DFT results

PET-OMAD-S (machine-learned potential) run on Au2PdMg4 (R-3m) finished: minimum optical phonon frequency ω_min at the Γ point (imaginary modes negative) = 59.19 cm⁻¹
DFT (PBEsol) run on Cr4N (Fdd2) finished: minimum optical phonon frequency ω_min at the Γ point (imaginary modes negative) = 102.0 cm⁻¹
SevenNet-0 (machine-learned potential) run on MoTi2Ge2 (P4/mbm) finished: minimum optical phonon frequency ω_min at the Γ point (imaginary modes negative) = 65.56 cm⁻¹
MACE-MPA-0 (machine-learned potential) run on Ru3Ta5 (P4/mmm) finished: minimum optical phonon frequency ω_min at the Γ point (imaginary modes negative) = 54.84 cm⁻¹
SevenNet-l3i5 (machine-learned potential) run on SnV4C2Se (P-6m2) finished: minimum optical phonon frequency ω_min at the Γ point (imaginary modes negative) = 74.43 cm⁻¹
SevenNet-0 (machine-learned potential) run on RhWV2 (P4/mmm) finished: minimum optical phonon frequency ω_min at the Γ point (imaginary modes negative) = 78.55 cm⁻¹
SevenNet-l3i5 (machine-learned potential) run on Zn5Se2Te3 (Imm2) finished: minimum optical phonon frequency ω_min at the Γ point (imaginary modes negative) = 41.40 cm⁻¹
PET-MAD-S 1.6 (machine-learned potential) run on Ba3Zn4Ge2 (C2/m) finished: minimum optical phonon frequency ω_min at the Γ point (imaginary modes negative) = 48.12 cm⁻¹
DFT (PBEsol) run on NbRhO4 (P2/c) finished: minimum optical phonon frequency ω_min at the Γ point (imaginary modes negative) = 119.8 cm⁻¹
DFT (PBEsol) run on Sc4Ru3Fe (I4/mmm) finished: minimum optical phonon frequency ω_min at the Γ point (imaginary modes negative) = 114.3 cm⁻¹
PET-MAD-S 1.6 (machine-learned potential) run on Cs2Te3 (Immm) finished: minimum optical phonon frequency ω_min at the Γ point (imaginary modes negative) = -37.06 cm⁻¹
MACE-MPA-0 (machine-learned potential) run on WMoCrC3 (P3m1) finished: minimum optical phonon frequency ω_min at the Γ point (imaginary modes negative) = 122.0 cm⁻¹